Computed values

Compound; System; Theory; Remark; Initial-state Ga 1s binding-energy shift (relative to its element's mean in the defect-free film) [eV]; Initial-state Ga 1s binding-energy shift (relative to the same atom without the defect) [eV]
Ga2O3 (amorphous); "Ga atom (bonded to 4 O; 3.80 Å from the defect) at interstitial H (charge -1; as H on metal; nearest metals Ga at 1.5 Å, Ga at 2.6 Å, Ga at 3.4 Å, Ga at 3.4 Å and Ga at 3.5 Å)"; r2SCAN; "not checked against measurements; a learned potential made the glass; usually not the lowest form at this charge; without the cell's charged background, about 0.2 eV higher per unit of positive charge; with the core hole its sign may differ"; 0.22; -0.04
amorphous In-Ga-Zn oxide (In:Ga:Zn = 1:4:1); "Ga atom (bonded to 4 O; 3.18 Å from the defect) at an O vacancy holding one H (charge +1; as H on metal; the missing O was bonded to 1 In and 3 Ga; nearest metals Ga at 1.9 Å, Ga at 2.1 Å, Ga at 2.5 Å, In at 2.5 Å and Ga at 3.2 Å)"; r2SCAN; "not checked against measurements; a learned potential made the glass; without the cell's charged background, about 0.2 eV higher per unit of positive charge; with the core hole its sign may differ"; -0.01; 0.10
amorphous In-Ga-Zn oxide (In:Ga:Zn = 2:1:2); "Ga atom (bonded to 4 O; 3.73 Å from the defect) at an O vacancy holding two H (charge 0; as two H on metals; the missing O was bonded to 1 In, 1 Ga and 1 Zn; nearest metals Ga at 1.7 Å, Zn at 2.1 Å, In at 2.2 Å, Zn at 3.4 Å and Ga at 3.5 Å)"; r2SCAN; "not checked against measurements; a learned potential made the glass; with the core hole its sign may differ"; -0.07; -0.01
amorphous Ga-Zn oxide (Ga:Zn = 2:1); "Ga atom (bonded to 4 O; 2.86 Å from the defect) at interstitial H (charge -1; as a hydroxyl; nearest metals Ga at 2.3 Å, Zn at 2.5 Å, Ga at 2.7 Å, Zn at 2.8 Å and Ga at 2.9 Å)"; r2SCAN; "not checked against measurements; a learned potential made the glass; metals trap two of the electrons; without the cell's charged background, about 0.2 eV higher per unit of positive charge; with the core hole its sign may differ"; -0.33; -0.11
In-Ga-Zn oxide (amorphous, 2:3:1 metal atomic ratio); "Ga atom (bonded to 4 O; 3.59 Å from the defect) at an O vacancy with one H 2.9 Å away (charge -1; as H on metal; the missing O was bonded to 1 In and 2 Ga; the metals nearest to the vacant site are Ga at 1.4 Å, Ga at 1.6 Å, In at 2.2 Å, Ga at 2.8 Å and Ga at 3.5 Å)"; r2SCAN; "not checked against measurements; a learned potential made the glass; metals trap two of the electrons, and in HSE06 such forms are almost never as stable as charge +1; without the cell's charged background, about 0.2 eV higher per unit of positive charge; with the core hole its sign may differ"; 0.04; 0.03
a-Ga-Zn-O (cation ratio Ga:Zn = 1:1); "Ga atom (bonded to 4 O; 3.90 Å from the defect) at interstitial H (charge -1; as a hydroxyl; nearest metals Zn at 2.2 Å, Zn at 2.3 Å, Ga at 2.4 Å, Ga at 2.5 Å and Zn at 2.6 Å)"; r2SCAN; "not checked against measurements; a learned potential made the glass; metals trap two of the electrons; includes a lasting rearrangement of the glass; without the cell's charged background, about 0.2 eV higher per unit of positive charge; with the core hole its sign may differ"; 0.28; -0.01
a-Ga-Zn-O (cation ratio Ga:Zn = 5:1); "Ga atom (bonded to 4 O; to 5 O without the defect; 2.70 Å from the defect) at an O vacancy (charge +2; the missing O was bonded to 3 Ga; nearest metals Ga at 2.0 Å, Ga at 2.1 Å, Ga at 2.7 Å, Ga at 2.9 Å and Ga at 3.3 Å)"; r2SCAN; "not checked against measurements; a learned potential made the glass; includes a lasting rearrangement of the glass; without the cell's charged background, about 0.2 eV higher per unit of positive charge; with the core hole its sign may differ"; 0.19; 0.25
a-In-Ga-O (cation ratio In:Ga = 1:5); "Ga atom (bonded to 4 O; 2.83 Å from the defect) at interstitial H (charge -1; as a hydroxyl; nearest metals Ga at 2.6 Å, Ga at 2.7 Å, Ga at 2.8 Å, Ga at 2.9 Å and Ga at 3.0 Å)"; r2SCAN; "not checked against measurements; a learned potential made the glass; metals trap two of the electrons, and in HSE06 such forms are almost never as stable as charge +1; includes a lasting rearrangement of the glass; without the cell's charged background, about 0.2 eV higher per unit of positive charge; with the core hole its sign may differ"; 0.27; 0.38